First-principles data

MgSn5O6 in P4mm, no. 99, biaxial ε∥ = +1.2%, (001) plane by PBE+D3(BJ) -> lattice constant a 3.910 Å, lattice constant c 13.76 Å, density 5.635 g/cm³, mean distance to the nearest neighbour 2.190 Å, shortest distance from Sn to its first shell of neighbours 2.240 Å, longest distance from Sn to its first shell of neighbours 2.277 Å
ZnSnO3 in R32, at 7.5 GPa by DFT (PBEsol) -> lattice constant a 5.219 Å, lattice constant c 13.97 Å, density 7.017 g/cm³, mean distance to the nearest neighbour 2.008 Å, shortest distance from O to its first shell of neighbours 1.996 Å, longest distance from O to its first shell of neighbours 2.229 Å